Computed values

cubic lead hafnium oxide (space group Pm-3m) by PBE → formation energy per atom -2.57 eV per atom